{"formula": "NiS2 (nickel sulfide)", "sg": "Pnnm", "xc": "r²SCAN", "magnetic moment [μB per atom]": 0.0}
{"formula": "W Σ5(310) CSL boundary with two atoms of boron", "xc": "VASP (PBEsol)", "EGB [J m⁻²]": -2.42, "embrittling potency [eV per solute]": -0.979, "grain-boundary expansion eGB [Å]": 0.463}
{"formula": "delta-YH2", "sg": "Fm-3m", "xc": "r²SCAN", "ΔEf [eV per atom]": -0.8, "measured": "formation enthalpy = -221.8 kJ/mol (cubic, 298 K)"}
{"formula": "LaRu3B2 (lanthanum ruthenium boride)", "sg": "P6/mmm", "case": "(10-10) surface plane", "xc": "GGA-PBE", "surface energy σ [J m⁻²]": 2.0}